Simulation summary

HfSi (space group Pnma), interstitial Si, in an open site, not as a dumbbell, lowest such form found; RPBE + dilute-defect thermodynamics with r²SCAN vibrations (remark: not checked against measurements); base-10 logarithm of the equilibrium number of defects per lattice site at 400 °C in the stoichiometric compound -30.7; log10 of the equilibrium defect concentration per lattice site at 400 °C with 0.2 at.% excess Hf -42.8; log10 of the equilibrium defect concentration per lattice site at 400 °C with 0.2 at.% excess Si -22.3